Calculated properties

BaGa2Se4 in Cccm, No. 66, point defect Se_i
functional: r²SCAN+rVV10 with HSE06 band edges
transition level above valence band (+2/0): 0.91 eV
transition level below conduction band (+2/0): 1.90 eV
transition level above valence band (0/-1): 2.48 eV
transition level below conduction band (0/-1): 0.33 eV

stibiocolumbite (NbSbO4), point defect H_i, in the growth that favours it most
functional: r²SCAN with HSE06 band edges
formation energy with Fermi level at valence band top (charge +1): -1.48 eV
formation energy with Fermi level at valence band top (charge -1): 4.50 eV

Hf2Pd in I4/mmm, (101) surface, ending in Hf over Hf
functional: r2SCAN
work function: 3.60 eV

Ag3NSeO3 in R3c, No. 161, neutral point defect V_N, N-rich
functional: r2SCAN
defect formation energy: -0.97 eV

Fe7Al in I4/mmm, No. 139, isolated Mn solute atom
functional: r2SCAN
remark: it replaces Fe
heat of solution at saturation: 0.27 eV
change of volume: 1.7 Å³ per solute atom
solute moment: 3.2 μB

PtPb in P63/mmc, No. 194, (10-11) facet, top layer a half-occupied layer of Pt, then Pb
functional: r2SCAN
tensile surface stress averaged over directions: 0.2 N/m

type-II clathrate germanium, (1 1 1) facet, top layer 6 Ge, then 3 Ge
functional: r2SCAN
filled surface states above valence top: 0.25 eV
empty surface states below conduction bottom: 0.20 eV
tensile surface stress averaged over directions: -0.2 N/m

Rh2CoSb in I4/mmm, No. 139, (1 1 2) facet, top layer Rh2CoSb, then Rh2CoSb
functional: r2SCAN
work function: 4.59 eV

BiCuOSe (bismuth copper oxyselenide) in P4/nmm, No. 129, point defect Pb_Bi
functional: r²SCAN with HSE06 band edges
transition level above valence band (0/-1): 0.00 eV
transition level below conduction band (0/-1): 1.13 eV

YBiSe3 in P21/m, Pm on Bi's site, in the growth that favours it most
functional: r²SCAN+rVV10 with HSE06 band edges
formation energy with Fermi level at valence band top (charge +2): 0.51 eV
formation energy with Fermi level at valence band top (charge 0): 0.12 eV

CrB-type vanadium monoboride, isolated Al solute atom
functional: r2SCAN
remark: it replaces V; with a chemical potential of -1.21 eV for the replaced atom
heat of solution from its element: 0.83 eV

BaAgAs in P63/mmc, No. 194, point defect Ag_i, in the growth that favours it most
functional: r²SCAN+rVV10 with HSE06 band edges
remark: further charges may be stable
formation energy with Fermi level in mid gap: 2.37 eV